{"compound": "wurtzite GaN", "space_group": "P63mc", "system": "Ca on Ga's site next to Mg on Ga's site, charge -1, spin 1/2, about Cs symmetry, nucleus: Ga with 4 N at 1.93 to 1.95 Å, 4.65 Å from the atom with the most spin, mean of 2 alike", "method": "DD-PBE0 on HSE06 geometries", "⁶⁹Ga nuclear quadrupole coupling eQV_zz/h [MHz]": -3.62, "Voronoi spin population of the atom [electrons]": 0.003}
{"compound": "beta-Ga2O3", "space_group": "C2/m", "system": "Mg on Ga's site next to Mg on Ga's site, charge 0, spin 1, on the Ga site with 4 O at a mean 1.84 Å and the Ga site with 6 O at a mean 2.00 Å, about C1 symmetry, nucleus: Ga with 4 O at 1.82 to 1.88 Å, 1.88 Å from the atom with the most spin", "method": "r2SCAN on HSE06 geometries", "⁶⁹Ga nuclear quadrupole coupling eQV_zz/h [MHz]": 24.0, "Voronoi spin population of the atom [electrons]": -0.007}